Computed values

- the reaction C2H5* + O* → C2H4* + OH* on Ni(111): harmonic transition-state theory on optB88-vdW//rev-vdW-DF2 (remark: the same calculation in rev-vdW-DF2 missed its lab check on barriers) log10 of the forward rate constant in site⁻¹ s⁻¹ at 200 °C and unit coverages 3.4, log10 of the forward rate constant in site⁻¹ s⁻¹ at 300 °C and unit coverages 5.0, log10 of the forward rate constant in site⁻¹ s⁻¹ at 400 °C and unit coverages 6.2, base-10 logarithm of the per-site reverse rate constant in s⁻¹ at 300 °C and unit coverages 3.9